Computed values

Compound, Space group, System, Theory, Remark, Specific surface energy [J/m²], experimental value
Co2NiSi6 (11-20) surface, No. 164, film thickness 7.5 Å, SevenNet-0 (machine-learned potential), -, 1.0, -
TiAl (010) surface, No. 12, film thickness 7.3 Å, DFT (PBE), doubtful: it includes the strain energy of another functional's geometry, 2.0, -
HfZr2N3, P-3m1, "(10-10) surface, 5.6 Å film", DFT (PBEsol), -, 2.8, -
CeNi2B2C (100) surface, No. 139, film thickness 3.6 Å, DFT (r2SCAN), doubtful: it includes the strain energy of another functional's geometry, 2.2, -
CoNi2Al3, Cmmm, "(010) surface, 18.4 Å film", EAM (force field), -, 1.2, -
RbLiF2 (001) surface, No. 15, film thickness 3.9 Å, DFT (PBE), doubtful: it includes the strain energy of another functional's geometry, 0.5, -
CGeSi4, Imm2, "(100) surface, 7.2 Å film", DFT (PBE), doubtful: it includes the strain energy of another functional's geometry, 1.1, -
RbMo3Te3, P63/m, "(0001) surface, 4.6 Å film", DFT (PBEsol), -, 0.9, -
alpha-quartz SiO2 (0001) surface, -, film thickness 9.1 Å, DFT (PBE), doubtful: it includes the strain energy of another functional's geometry, 2.3, "SiO2 (quartz, P3121): mean surface energy = 0.78 J/m² (powder)"
ZnGeN2 (11-20) surface, No. 156, film thickness 4.8 Å, SevenNet-l3i5 (machine-learned potential), -, 1.2, -
Ni2Ge (10-10) surface, No. 194, film thickness 3.4 Å, PET-OMat-S (machine-learned potential), -, 1.5, -
LaYSc2O6 (010) surface, No. 8, film thickness 5.2 Å, DFT-LDA, doubtful: it includes the strain energy of another functional's geometry, 1.5, -
w-BN (11-20) surface, No. 186, film thickness 5.1 Å, DFT (PBE), -, 2.1, -
RuVO4, Cmmm, "(010) surface, 9.9 Å film", DFT (PBEsol), -, 1.0, -
Cu2Sb-type MnAlGe, P4/nmm, "(100) surface, 3.8 Å film", SevenNet-0 (machine-learned potential), -, 1.1, -
L12 Ni3Fe, Pm-3m, "(111) surface, 6.1 Å film", EAM (force field), -, 1.7, -
chalcopyrite CuInSe2 (110) surface, -, film thickness 6.2 Å, DFT-LDA, doubtful: it includes the strain energy of another functional's geometry, 0.6, -
ZrHfO4 (010) surface, No. 59, film thickness 7.1 Å, DFT (r2SCAN), -, 1.2, -
Ta2NbCN2 (010) surface, No. 38, film thickness 4.6 Å, PET-MAD-S 1.6 (machine-learned potential), -, 3.2, -
CdHgSTe (11-20) surface, No. 156, film thickness 4.4 Å, DFT-LDA, doubtful: it includes the strain energy of another functional's geometry, 0.3, -
In2BSb3 (100) surface, No. 44, film thickness 6.3 Å, PET-MAD-S 1.6 (machine-learned potential), -, 0.5, -
In2AlSb2As (010) surface, No. 44, film thickness 19.9 Å, DFT (PBE), doubtful: it includes the strain energy of another functional's geometry, 0.4, -
monoclinic AlNbO4 (100) surface, -, film thickness 5.8 Å, DFT (PBE), -, 0.5, -
NaCl-type SnSe (110) surface, -, film thickness 10.5 Å, SCAN, doubtful: it includes the strain energy of another functional's geometry, 0.4, -
α-CsHF2 (100) surface, -, film thickness 9.2 Å, CHGNet 0.3.0 (machine-learned potential), -, 0.1, -
Rb2PdC2 (11-20) surface, No. 164, film thickness 8.0 Å, DFT (PBE), doubtful: it includes the strain energy of another functional's geometry, 0.3, -
TiSiGe (100) surface, No. 43, film thickness 6.1 Å, DFT (PBEsol), -, 2.1, -
SrGaAl2As, P3m1, "(11-20) surface, 4.2 Å film", DFT-LDA, doubtful: it includes the strain energy of another functional's geometry, 0.8, -
Co3Fe (111) surface, No. 221, film thickness 8.0 Å, LDA (VWN), doubtful: it includes the strain energy of another functional's geometry, 2.7, -
L10 NiCu (110) surface, -, film thickness 14.0 Å, PW91, doubtful: it includes the strain energy of another functional's geometry, 1.8, -
ZrNbZn2, Amm2, "(010) surface, 4.7 Å film", optB88-vdW, doubtful: it includes the strain energy of another functional's geometry, 1.8, -
TiO2-II (100) surface, No. 60, film thickness 9.2 Å, DFT (PBE), -, 1.1, "TiO2 (rutile, P42/mnm): mean surface energy = 2.2 J/m² (anhydrous surface)"